Task: estimate the diffusion Monte Carlo on cohesion (with LDA's fixed nodes) result for Sr3Al2O6 (R-3).
Answer: E_coh (DMC) 5.813 eV per atom

Q: What does diffusion Monte Carlo on cohesion (with LDA's fixed nodes) give for calcium tellurite (P21, monoclinic)?
A: The E_coh (DMC) is 4.45 eV per atom.

Task: estimate the diffusion Monte Carlo on cohesion (with LDA's fixed nodes) result for B3 beryllium selenide.
Answer: E_coh (DMC) 3.94 eV per atom
Experimentally, it has a cohesive energy of 725 kJ/mol (heats of formation).

Task: estimate the diffusion Monte Carlo on cohesion (with LDA's fixed nodes) result for α-TeO2 (P41212).
Answer: E_coh (DMC) 3.52 eV per atom
In experiments on it, the cohesive energy is 3.57 eV per atom (heats of formation).

Q: What does diffusion Monte Carlo on cohesion (with LDA's fixed nodes) give for (NH4)2(H3PO4)(SO4) (Pc, monoclinic)?
A: The E_coh (DMC) is 3.95 eV per atom.

Q: What does diffusion Monte Carlo on cohesion (with LDA's fixed nodes) give for alpha-SrSiO3 (C2/c)?
A: The E_coh (DMC) is 6.285 eV per atom.

Task: estimate the diffusion Monte Carlo on cohesion (with LDA's fixed nodes) result for lithium borofluoride (P3121, trigonal).
Answer: E_coh (DMC) 5.11 eV per atom

Q: What does diffusion Monte Carlo on cohesion (with LDA's fixed nodes) give for TeCl (C2/m, monoclinic)?
A: The E_coh (DMC) is 2.175 eV per atom.

Q: What does diffusion Monte Carlo on cohesion (with LDA's fixed nodes) give for Li4SrP2 (R-3m, rhombohedral)?
A: The E_coh (DMC) is 3.07 eV per atom.

Q: What does diffusion Monte Carlo on cohesion (with LDA's fixed nodes) give for stillwellite-type BaBAsO5?
A: The E_coh (DMC) is 5.54 eV per atom.

Q: What does diffusion Monte Carlo on cohesion (with LDA's fixed nodes) give for Mg2PN3 (Cmc21)?
A: The E_coh (DMC) is 4.63 eV per atom.

Task: estimate the diffusion Monte Carlo on cohesion (with LDA's fixed nodes) result for BaSi6ON8 (Imm2, orthorhombic).
Answer: E_coh (DMC) 6.06 eV per atom

Task: estimate the diffusion Monte Carlo on cohesion (with LDA's fixed nodes) result for Sr(OH)2 (Pnma).
Answer: E_coh (DMC) 4.35 eV per atom

Q: What does diffusion Monte Carlo on cohesion (with LDA's fixed nodes) give for orthorhombic CaCl2 (Pnnm)?
A: The E_coh (DMC) is 4.31 eV per atom.
When it is measured, the cohesive energy is 290.7 kcal/mol.

Task: estimate the diffusion Monte Carlo on cohesion (with LDA's fixed nodes) result for KSrCl3 (R-3, rhombohedral).
Answer: E_coh (DMC) 3.90 eV per atom

Task: estimate the diffusion Monte Carlo on cohesion (with LDA's fixed nodes) result for Al2GeTe (I-42d, tetragonal).
Answer: E_coh (DMC) 3.58 eV per atom

Task: estimate the diffusion Monte Carlo on cohesion (with LDA's fixed nodes) result for AgCd2AlTe4 (I-42m, tetragonal).
Answer: E_coh (DMC) 2.69 eV per atom

Task: estimate the diffusion Monte Carlo on cohesion (with LDA's fixed nodes) result for Ba2SeO5 (Fmm2, orthorhombic).
Answer: E_coh (DMC) 4.56 eV per atom

Q: What does diffusion Monte Carlo on cohesion (with LDA's fixed nodes) give for cubic SrF2 (Fm-3m)?
A: The E_coh (DMC) is 5.41 eV per atom.
Measurements on it find a cohesive energy of 367.1 kcal/mol.

Q: What does diffusion Monte Carlo on cohesion (with LDA's fixed nodes) give for SrCa(O2)2 (C2, monoclinic)?
A: The E_coh (DMC) is 4.49 eV per atom.

Task: estimate the diffusion Monte Carlo on cohesion (with LDA's fixed nodes) result for Sr2OTe (P4/nmm).
Answer: E_coh (DMC) 4.58 eV per atom

Task: estimate the diffusion Monte Carlo on cohesion (with LDA's fixed nodes) result for orthorhombic strontium zirconium trioxide (Pnma, orthorhombic).
Answer: E_coh (DMC) 6.845 eV per atom

Task: estimate the diffusion Monte Carlo on cohesion (with LDA's fixed nodes) result for Sr2CaO3 (Fddd, orthorhombic).
Answer: E_coh (DMC) 5.29 eV per atom

Task: estimate the diffusion Monte Carlo on cohesion (with LDA's fixed nodes) result for ferroelectric LiNbO3 (R3c).
Answer: E_coh (DMC) 6.14 eV per atom

Q: What does diffusion Monte Carlo on cohesion (with LDA's fixed nodes) give for Ca3Si8P14 (P21/c)?
A: The E_coh (DMC) is 4.05 eV per atom.

Task: estimate the diffusion Monte Carlo on cohesion (with LDA's fixed nodes) result for K3SbS3 (P213).
Answer: E_coh (DMC) 3.22 eV per atom

Task: estimate the diffusion Monte Carlo on cohesion (with LDA's fixed nodes) result for silicon monophosphide (P63/mmc, hexagonal).
Answer: E_coh (DMC) 4.18 eV per atom

Task: estimate the diffusion Monte Carlo on cohesion (with LDA's fixed nodes) result for KSc2F7 (Cmmm, orthorhombic).
Answer: E_coh (DMC) 5.55 eV per atom

Q: What does diffusion Monte Carlo on cohesion (with LDA's fixed nodes) give for dipotassium trisulfide (Cmc21, orthorhombic)?
A: The E_coh (DMC) is 3.05 eV per atom.

Q: What does diffusion Monte Carlo on cohesion (with LDA's fixed nodes) give for NaCl-type baria?
A: The E_coh (DMC) is 5.08 eV per atom.
When BaO (Fm-3m) is measured, the cohesive energy is 5.09 eV per atom.

Task: estimate the diffusion Monte Carlo on cohesion (with LDA's fixed nodes) result for Mg2SeS (P-4m2, tetragonal).
Answer: E_coh (DMC) 3.73 eV per atom

Task: estimate the diffusion Monte Carlo on cohesion (with LDA's fixed nodes) result for Mg3Te2Se (Cc, monoclinic).
Answer: E_coh (DMC) 3.25 eV per atom